hydroxylated α-cristobalite SiO2(101) (single silanols, 4.9 OH/nm²), surface O atom (bonded to Si, and to Hf of the adsorbate; 0.3 Å below the adsorbate-free surface's top heavy atom) beside the adsorbed product of the step O-HfCl3* + glycol → O-HfCl2(OCH2CH2OH)* + HCl (earlier: HfCl4 binds at O-H and loses Cl as HCl), coverage 0.61 per nm²; r²SCAN+rVV10 (remark: the product may have lower forms); bond length O-Si 1.61 Å; bond length O-Hf (to the adsorbate) 1.94 Å